Calculated properties

compound, symmetry, case, functional, remark, N(E) within ~0.2 eV of EF [states/eV per atom]
V2Mo2C3, C2/m, -, DFT (PBEsol), -, 0.503
PtMo(101) surface, "P4/mmm, no. 123", 6.8 Å thick film, DFT (PBEsol), -, 1.123
PtCuAl, P-3m1, "(11-20) surface, 4.2 Å film", vdW-DF2, doubtful, 0.438
beta-Mn-type Al2Mo3C(001) surface, -, 6.8 Å thick film, rMS-RPBEl, -, 0.654
AlCa2Si(010) surface, "Amm2, no. 38", 6.6 Å thick film, r2SCAN+D3(BJ)-ATM, -, 0.554
Pb8Te, "I4/mmm, no. 139", -, hybrid DFT (HSE06), -, 0.521
Ti5In4Al, P4/mmm, "(110) surface, 8.3 Å film", DFT (PBEsol), -, 1.179
IrGa2O6, Pnnm, "(001) surface, 12.5 Å film", r2SCAN+D3(BJ), -, 0.460
Mo2V5(100) surface, "C2/m, no. 12", 13.4 Å thick film, DFT-LDA, -, 1.144
SnGaAu2La(100) surface, "P4/nmm, no. 129", 6.8 Å thick film, DFT (r2SCAN), -, 0.635
AlCuNiZr(110) surface, "F-43m, no. 216", 8.6 Å thick film, DFT (r2SCAN), -, 0.596
Ga4Pt2RhBa(10-10) surface, "R-3m, no. 166", 4.9 Å thick film, DFT (PBEsol), -, 0.480
Rh3MnZr4(110) surface, "P4/mmm, no. 123", 6.8 Å thick film, hybrid DFT (HSE06), doubtful, 0.483
La3Zn2, I4/mmm, "(101) surface, 11.0 Å film", HISS, -, 0.807
In2CaGe2(11-20) surface, "P-3m1, no. 164", 6.6 Å thick film, DFT (r2SCAN), -, 0.284
AlAg7, "I4/mmm, no. 139", -, r2SCAN+SOC, -, 0.261